Simulation summary

| Crystal | Symmetry | Case | Method | Remark | Result | experiment |
|---|---|---|---|---|---|---|
| ordered Hf0.6Zr0.4C | I4/mmm | neutral vacant Hf site (site 2 of 2), 50 atoms per supercell, pure elements as reference | SG4 | doubtful: it includes the strain energy of another functional's geometry | formation energy 9.93 eV | - |
| Ir3RhAl6 | P3m1 | neutral Al vacancy (site 1 of 6), 30-atom cell | DFT (r2SCAN) | - | near-Fermi-level density of states (DOS, window half-width ≈ 0.4 eV) 0.419 states/eV per atom | - |
| Sr2PdGa10 | I4/mmm | (101)-oriented surface, slab thickness = 12.9 Å | DFT (r2SCAN) | - | work function φ 4.02 eV | - |
| Rh5Pd | P4/mmm | (101) surface, 10.4 Å film | HSE12s | doubtful: it includes the strain energy of another functional's geometry | surface energy 2.28 J m-2 | - |
| PtSSe | R-3m | Rh substituting for Pt, 1 out of 8 | rVV10 | - | substitution energy E_sub -0.15 eV | - |
| CaMgZn2Al2 | P-3m1 | - | v2-sregTM | - | near-Fermi-level density of states (DOS, window half-width ≈ 0.4 eV) 0.385 states/eV per atom | - |
| ordered In0.25Al0.75P0.25As0.75 | Pmm2 | Zn substituting for In, 1 out of 4 | r²SCAN+rVV10 | doubtful: the moment doesn't fit the electron count, so bands are partly filled on this k-mesh | net magnetic moment of the simulation cell (spin only) 0.642 μB; maximum site-projected spin moment 0.071 μB | - |
| CoNi3 | P-6m2 | neutral Ni antisite on the Co site, Ni-rich environment, 36 atoms per supercell | r²SCAN+rVV10 | doubtful: it includes the strain energy of another functional's geometry | formation energy 0.24 eV | - |
| Ga4BNP4 | Cm | (010)-oriented surface, slab thickness = 3.6 Å | WC | - | VBM depth below vacuum 5.47 eV | - |
| CsBeF3 | P212121 | (100)-oriented surface, slab thickness = 9.6 Å | hybrid DFT (HSE06) | - | VBM depth below vacuum 8.37 eV | - |
| Mg8Ga | I4/mmm | - | hybrid DFT (HSE06) | doubtful: it includes the strain energy of another functional's geometry | ΔHf -0.02 eV per atom | - |
| Mo5Pt4 | I4/mmm | - | PET-OMAD-S (machine-learned potential) | - | wavenumber of the lowest-lying optical phonon at the Brillouin zone centre (negative if imaginary) 111.6 cm-1 | - |
| MnFe4PtNi4 | P4mm | (110)-oriented surface, slab thickness = 3.6 Å | DFT (r2SCAN) | - | near-Fermi-level density of states (DOS, window half-width ≈ 0.2 eV) 0.674 states/eV per atom; degree of spin polarisation around EF -65.80 %; maximum site-projected spin moment 4.296 μB | - |
| MgBi4O8 | P-1 | N substituting for O (next to 3 Bi), 1 in 16 | DFT (r2SCAN) | - | substitution energy E_sub 4.38 eV | - |
| ordered YPTe0.25Se0.75 | Cm | - | BLYP | doubtful: it includes the strain energy of another functional's geometry | mixing energy relative to YPSe and YPTe in the P21/m structure 21.08 meV per atom | - |
| SrPt5Sb | P-1 | - | hybrid DFT (HSE06) | - | near-Fermi-level density of states (DOS, window half-width ≈ 0.4 eV) 0.484 states/eV per atom | - |
| dititanium trisulfide | R-3 | Sn substituting for Ti (site 2 of 3), 1 out of 12 | OFR2 | - | near-Fermi-level density of states (DOS, window half-width ≈ 0.4 eV) 0.612 states/eV per atom | - |
| ordered Sc0.25In0.5Al0.25N | P3m1 | neutral Sc antisite on the In site (site 1 of 2), 32 atoms per supercell, pure elements as reference | DFT (r2SCAN) | - | formation energy -3.58 eV | - |
| lutetium sesquitelluride | R-3 | Zr substituting for Lu (site 2 of 3), 1 out of 12 | PET-OMat-S (machine-learned potential) | - | substitution energy E_sub 1.48 eV | - |
| Al2SiO5 | Cmcm | - | r²SCAN+D4 | - | average electron effective mass 0.41 mₑ | - |
| Co3In2O8 | C2/m | - | DFT (r2SCAN) | - | unit-cell edge length a 10.37 Å; unit-cell parameter b 5.723 Å; c-axis lattice parameter 4.834 Å; density 6.574 g/cm^3; average nearest-neighbor distance 1.909 Å; conventional-cell β 109.8 degrees | - |
| RhNiP | P4/nmm | (100)-oriented surface, slab thickness = 6.9 Å | r²SCAN+rVV10 | - | surface energy 2.20 J m-2 | - |
| YFBr2 | Immm | two-dimensional (2D) nanosheet, 4L | rev-vdW-DF2 | - | theoretical band gap 3.50 eV | - |
| ZnSe | R3m | (11-20) surface, 8.0 Å film | DFT (r2SCAN) | - | surface energy 0.38 J m-2 | ZnSe (F-43m): surface energy 0.6 J/m² ((110) face, fracture energy, fracture experiments) |